First-principles data

Q: What does r2SCAN+rVV10 shifted to the HSE06 gap give for CsTlRuO4 (I-4)?
A: The theoretical E_onset − Eg is 0.08 eV, the absorption threshold for vertical transitions at α = 10 μm⁻¹ is 2.44 eV, the α_dir(589 nm) is 0.00 per μm and the ideal PCE at 0.5 μm absorber thickness (direct transitions only) is 13.3 %.

Q: What does r2SCAN+U+rVV10 shifted to the HSE06 gap give for In₂CrSnBr₆ (P1̄, triclinic)?
A: The theoretical E_onset − Eg is 0.19 eV, the absorption threshold for vertical transitions at α = 10 μm⁻¹ is 3.71 eV, the α_dir(589 nm) is 0.00 per μm and the ideal PCE at 0.5 μm absorber thickness (direct transitions only) is 5.8 %.